DFT results

N vacancy near the interface of SiO2 on Si3N4, 3-coordinated site (all Si) in amorphous Si3N4, 6.2 Å away from interface 2 / DFT (r2SCAN) (remark: one site in one model; a nearby site is lower; a lower state of another sort isn't counted; includes a wider rearrangement of the stack; not converged with the cell's size; the same calculation in HSE06 missed its lab check) / U_eff (q = +2) -0.42 eV
nitrogen incorporated in place of oxygen in an amorphous oxide of In, Ga and Zn in the atomic ratio 4:2:3, site average / HSE06 (relaxed in HSE06) (remark: a learned potential made the glass; not checked against measurements, and a related check on crystals missed) / effective correlation energy U_eff 0.01 eV
+2 charge state of the peroxide created when holes self-trap in amorphous 2:3:1 In-Ga-Zn oxide, on atoms within a few angstroms of one oxygen site at the valence band top, originally bonded to zinc at 1.92 and 1.94 Å and indium at 2.02 Å / hybrid DFT (HSE06) (remark: a learned potential made the glass; not checked against measurements, and a related check on crystals missed; a single hole may be bound too weakly; one site in one model) / effective correlation energy U_eff -0.39 eV
O-site vacancy near the SiO2 (nitrided)/SiC (4H, polar faces) interface, nitrided SiO2/4H-SiC(000-1) interface 2 (C face), 4.3 Å into the a-SiO2, site coordinated by 2 Si / DFT (r2SCAN) (remark: one site in one model; not converged with the cell's size; the same calculation in HSE06 missed its lab check) / U_eff (q = +1) -1.41 eV